Simulation summary

* Ir(CH3NC(CH2)NCH3)(CO)2 adsorbed on Si-terminated IrSi(011) (axes b < a < c): rev-vdW-DF2 longest carbon-nitrogen bond length in the adsorbate 1.47 Å, Ir–N bond length in the adsorbate 2.14 Å, longest iridium-carbon bond length in the adsorbate 2.04 Å, longest carbon-oxygen bond length in the adsorbate 1.19 Å
* Sc(CH3NC(CH3)NCH2)Cp2 adsorbed on Sc/Si-terminated ScSi(010) (axes c < a < b): rev-vdW-DF2 (remark: the program warned about an electronic state) longest carbon-nitrogen bond length in the adsorbate 1.47 Å, longest scandium-carbon bond length in the adsorbate 2.75 Å, longest carbon-carbon bond length in the adsorbate 1.50 Å, Sc–H bond length in the adsorbate 2.19 Å
* Al(iPr-amd)Cl adsorbed on Al/Co-terminated CoAl(110), iPr-amd: N,N'-diisopropylacetamidinate: rev-vdW-DF2 (remark: the program warned about an electronic state) longest carbon-nitrogen bond length in the adsorbate 1.46 Å, Al–Cl bond length in the adsorbate 2.32 Å
* Ni(CH3CH(CH2)NC(CH3)NCH(CH3)CH3)(iPr-amd) adsorbed on Al/Ni-terminated NiAl(110), iPr-amd: N,N'-diisopropylacetamidinate: rev-vdW-DF2 longest carbon-nitrogen bond length in the adsorbate 1.51 Å, Ni–N bond length in the adsorbate 1.97 Å
* Ti(cyclo[CCHCHCHCH])(N(CH3)2)3 adsorbed on Si-terminated TiSi(210) (axes b < c < a): rev-vdW-DF2 longest carbon-nitrogen bond length in the adsorbate 1.48 Å, Ti–C bond length in the adsorbate 2.27 Å, longest carbon-carbon bond length in the adsorbate 1.46 Å
* Ta((CH3)3CN)(HN(CH3)2)(N(CH3)2)2(NH2) adsorbed on N-terminated ε-TaN(10-11): rev-vdW-DF2 longest carbon-nitrogen bond length in the adsorbate 1.49 Å
* Ni(dmap) adsorbed on Si-terminated NiSi2(111), dmap: 1-dimethylamino-2-propoxide: rev-vdW-DF2 longest carbon-nitrogen bond length in the adsorbate 1.49 Å
* Al(Me-amd)(C2H5)2 adsorbed on Al/Sc-terminated Al3Sc(111), Me-amd: N,N'-dimethylacetamidinate: rev-vdW-DF2 longest carbon-nitrogen bond length in the adsorbate 1.48 Å, Al–N bond length in the adsorbate 2.08 Å
* Ni(iPr-dad) adsorbed on Ni-terminated δ-Ni2Si(100) (axes b < a < c), iPr-dad: 1,4-diisopropyl-1,4-diazabutadiene: rev-vdW-DF2 longest carbon-nitrogen bond length in the adsorbate 1.49 Å
* Ta((CH3)3CN)(N(CH3)2) adsorbed on Si-terminated TaSi2(10-12): rev-vdW-DF2 longest carbon-nitrogen bond length in the adsorbate 1.52 Å
* Al(Me-amd)I2 adsorbed on Al-terminated θ-CuAl2(001), Me-amd: N,N'-dimethylacetamidinate: rev-vdW-DF2 longest carbon-nitrogen bond length in the adsorbate 1.53 Å, d(C–C) in the adsorbate 1.52 Å, longest aluminum-iodine bond length in the adsorbate 2.84 Å